First-principles data

SrN<sub>2</sub> (I4/mmm) by GGA-PBE → mean atomic volume 16 Å^3/atom
Al<sub>2</sub>Fe<sub>15</sub>Gd<sub>2</sub> (R-3m) by PBE+U → mean atomic volume 13 Å^3/atom